We ran MACE-MPA-0 (machine-learned potential) on trigonal PtNi₂Cu₃ [#156] and found that its elastic constant C44 is 55.99 GPa, its Poisson's ratio (Hill average) is 0.324, its longitudinal speed of sound in a polycrystal is 4.770 km/s, its transverse speed of sound in a polycrystal is 2.435 km/s and its elastic Debye temperature is 350.4 K.

When triclinic Ca₃Ag₃Ga [#2] is calculated with TM, the density of states within about 0.4 eV of the Fermi level is 0.584 states/eV per atom.

When a two-dimensional (2D) nanosheet of monoclinic HfZr₂TiS₈ [#3] (2 layers thick) is calculated with rev-vdW-DF2, the cleavage energy is 0.4 J/m2.

When Sb substituting for Bi in K4ZnBi2 [C2221] (1 in 8) is calculated with r2SCAN meta-GGA, the substitution energy is -0.3 eV.

When tetragonal ordered Sr₀.₅Ca₀.₅Si₂ [#119] is calculated with HSE03+SOC, the density of states within about 0.2 eV of the Fermi level is 0.245 states/eV per atom.

We ran HSE06 hybrid DFT on the neutral Sb vacancy (VSb) (site 3 of 3) in monoclinic Ga₆AlAs₄Sb₃ [#8] (42-atom supercell) and found that its calculated gap between filled and empty levels is 0.000 eV and its largest spin moment on one atom is 0.088 μB.

When trigonal Co₇Ni₂ [#162] is calculated with r2SCAN meta-GGA, the lattice constant a is 4.276 Å and the lattice constant c is 6.067 Å.

We ran optPBE-vdW on hexagonal Sc₂NS [#194] (remark: doubtful: it includes the strain energy of another functional's geometry) and found that its formation energy is -2.1 eV/atom.

When IrInO4 [P2/c] is calculated with HSE06 hybrid DFT (remark: doubtful: it includes the strain energy of another functional's geometry), the formation energy is -0.9 eV/atom.

When hexagonal AuAl [#193] is calculated with r2SCAN meta-GGA, the volume is 19 Å³/atom.

We ran MACE-MPA-0 (machine-learned potential) on tetragonal AgAl₆ [#139] and found that its formation energy is 0.0 eV/atom.

We ran r2SCAN meta-GGA on the neutral La vacancy (VLa) in triclinic LaPdAuSn₂ [#2] (30-atom supercell) and found that its density of states within about 0.4 eV of the Fermi level is 0.438 states/eV per atom.

We ran HSE06 hybrid DFT on HfZrNbVN4 [P1] and found that its volume is 11 Å³/atom.

We ran DFT (PBEsol) on ZrVSe4 [P21] and found that its shortest distance between two atoms is 2.435 Å.

We ran DFT (PBEsol) on trigonal Cd₂ZnS₂Te [#156] and found that its formation energy is -0.6 eV/atom.

We ran HSE06 hybrid DFT on Cd substituting for Cu (site 2 of 4) in Cu3In2GaSe6 [C2] (1 in 6) and found that its calculated widest gap near the Fermi level is 0.648 eV and its calculated gap between filled and empty levels is 0.000 eV.

We ran rVV10 on monoclinic Pt₃SeS₅ [#8] (remark: without LO-TO splitting) and found that its highest zone-center phonon is 328 cm-1.

We ran r2SCAN meta-GGA on a neutral Rb vacancy in Rb2CdCl2Br2 [I4/mmm] (35-atom cell, from the pure elements) and found that its formation energy is 5.5 eV.

When neutral Cd on the Cu site (CdCu) in trigonal LaCuCdAs₂ [#156] (45-atom host supercell, chemical potentials taken from the elemental phases) is calculated with r²SCAN+SOC (remark: doubtful: it includes the strain energy of another functional's geometry), the formation energy is 0.1 eV.

When tetragonal Ba₂MgAu₃Zn₄ [#115] is calculated with DFT (PBEsol), the density of states within about 0.4 eV of the Fermi level is 0.513 states/eV per atom.

When a (110) thin film of Ti₂NbSb (~10 Å thick, indexed on the ordered crystal's axes, outermost Sb replaced by P) is calculated with r2SCAN meta-GGA, the density of states within about 0.2 eV of the Fermi level is 0.959 states/eV per atom.

When SiBi3O7 [C2221] is calculated with DFT (PBEsol), the volume is 13 Å³/atom.

We ran HSE06 hybrid DFT on a substitutional Nb impurity at the Co site (Nb_Co) in cubic VCo₃ [#221] (16.7% Nb substitution) and found that its density of states within about 0.4 eV of the Fermi level is 0.549 states/eV per atom.

We ran DFT-LDA on the (11-20) surface of La3ZnIn2 [P-3m1] (8.1 Å film) and found that its work function is 3.5 eV.